At the r²SCAN+rVV10 level, the (0 1 0) face of Sb1 Se3 Te1 (P-1) shows an E$_{surf}$ of 0.21 J m⁻².

At the r²SCAN+rVV10 level, the (1 0 1) face of As3 P1 Si2 Zn2 (C2) shows an E$_{surf}$ of 0.99 J m⁻².